First-principles data

## LiCoFeO3 (space group C2/m)
r²SCAN+U results
net magnetic moment μ: 0.00 Bohr magnetons per atom

## LiNiAl2 (space group Fm-3m)
GGA-PBE results
net magnetic moment μ: 0.00 Bohr magnetons per atom

## NaLaLu2O5 (space group Cm)
r²SCAN+rVV10 results
net magnetic moment μ: 0.00 Bohr magnetons per atom

## CdAl2GeN4 (space group I-4)
r²SCANh results
net magnetic moment μ: 0.00 Bohr magnetons per atom

## PrOsSi3 (space group I4mm)
GGA-PBE results
remark: 4f moments left out
net magnetic moment μ: 0.00 Bohr magnetons per atom

## Na2WO4 (space group C2/c)
GGA-PBE results
net magnetic moment μ: 0.00 Bohr magnetons per atom

## MgZnO2 (space group I-42d)
HSE06 hybrid DFT results
net magnetic moment μ: 0.00 Bohr magnetons per atom

## NaDyS2 (space group R-3m)
rev-vdW-DF2 results
remark: 4f moments left out
net magnetic moment μ: 0.00 Bohr magnetons per atom

## KInTe2 (space group I-42d)
r²SCAN+rVV10 results
net magnetic moment μ: 0.00 Bohr magnetons per atom

## PbSn(BO3)2 (space group P-31c)
r2SCAN meta-GGA results
net magnetic moment μ: 0.00 Bohr magnetons per atom

## Zr2Cu (space group Fddd)
r2SCAN meta-GGA results
net magnetic moment μ: 0.00 Bohr magnetons per atom

## PbO (space group Cmcm)
rev-vdW-DF2 results
net magnetic moment μ: 0.00 Bohr magnetons per atom

## CsOH·4H2O (space group P1)
r2SCAN meta-GGA results
net magnetic moment μ: 0.00 Bohr magnetons per atom

## GdAlO3 (space group I4/mcm)
r2SCAN meta-GGA results
net magnetic moment μ: 0.00 Bohr magnetons per atom

## ordered Na0.5Li0.5MgN (space group P4/nmm)
r2SCAN meta-GGA results
net magnetic moment μ: 0.00 Bohr magnetons per atom

## KNpO4 (space group P4/nmm)
r2SCAN meta-GGA results
net magnetic moment μ: 0.00 Bohr magnetons per atom

## EuGaBS4 (space group I222)
r2SCAN meta-GGA results
net magnetic moment μ: 1.00 Bohr magnetons per atom

## CsNp2O7 (space group Pc)
r2SCAN meta-GGA results
net magnetic moment μ: 0.00 Bohr magnetons per atom

## Ga2HfSe4 (space group R3m)
r²SCAN+rVV10 results
net magnetic moment μ: 0.00 Bohr magnetons per atom

## C15b CaMgNi4
GGA-PBE results
net magnetic moment μ: 0.00 Bohr magnetons per atom

## RbAgFe2O4 (space group P6_322)
r²SCAN+U results
net magnetic moment μ: 0.00 Bohr magnetons per atom

## Sr2Pb2CoO7 (space group P-42_1m)
r2SCAN meta-GGA results
net magnetic moment μ: 0.00 Bohr magnetons per atom

## ReOCl3 (space group P2_1/c)
r²SCAN+rVV10 results
net magnetic moment μ: 0.00 Bohr magnetons per atom

## GdBiI5Br (space group P1)
r²SCAN+rVV10 results
remark: the magnetic order is undecided
net magnetic moment μ: 0.88 Bohr magnetons per atom

## LuPaPt2 (space group Amm2)
GGA-PBEsol results
net magnetic moment μ: 0.00 Bohr magnetons per atom

## Na6MgSeS3 (space group Pmn2_1)
r2SCAN meta-GGA results
net magnetic moment μ: 0.00 Bohr magnetons per atom

## SrAlSiH (space group P3m1)
HSE06 hybrid DFT results
net magnetic moment μ: 0.00 Bohr magnetons per atom

## K2Mn2VS4 (space group Ibam)
r²SCAN+rVV10 results
net magnetic moment μ: 0.00 Bohr magnetons per atom

## Y3AuI3 (space group P2_1/m)
GGA-PBE results
net magnetic moment μ: 0.00 Bohr magnetons per atom

## Cu3SeS5 (space group P2_1/c)
r²SCAN+rVV10 results
net magnetic moment μ: 0.00 Bohr magnetons per atom

## RaMn2As2 (space group I4/mmm)
r²SCAN+rVV10 results
net magnetic moment μ: 0.00 Bohr magnetons per atom

## PbHfO3 (space group R3m)
r²SCAN+rVV10 results
net magnetic moment μ: 0.00 Bohr magnetons per atom